Simulation summary

crystal, case, functional, remark, result
fluorinated (001) surface of monoclinic HfO2 with a bridging F coverage of 7.6 nm⁻², "C atom (bonded to 2 H, C and Zn, and to Hf of the surface) of intact adsorbed ZnEt2, coverage 0.95 × 10¹⁴ cm⁻²", HSE06 ΔSCF on r2SCAN+rVV10 geometries, "its lab check passed, but had no case like this; one of several forms of this termination; the surface is metastable, as it has a lower form", "E_B(C 1s) (adsorbate-free surface E_vac = 0, calibrated to one experimental line) 289.35 eV"
α-cristobalite SiO2(101) with 4.9 single silanols per nm², "reaction O-Si(OH)(OEt)2* + H2O → O-Si(OH)2(OEt)* + EtOH (co-reactant's ligand exchange; following O-H* + Si(OEt)4 → O-Si(OEt)3* + EtOH and then O-Si(OEt)3* + H2O → O-Si(OH)(OEt)2* + EtOH; the grafted Si is bonded to one O of the surface), 1.63 nm² cell", r2SCAN+rVV10, -, "TS bond length of the new Si-O bond 1.78 Å; H-O distance at the transition state (a bond that the reaction forms, shorter of two) 1.26 Å; H-O distance at the transition state (a bond that the reaction forms, longer of two) 1.38 Å; transition-state O-H bond length, shorter of the two bonds broken 1.08 Å; transition-state O-H bond length, longer of the two bonds broken 1.17 Å; TS bond length of the scissile Si-O bond 1.86 Å"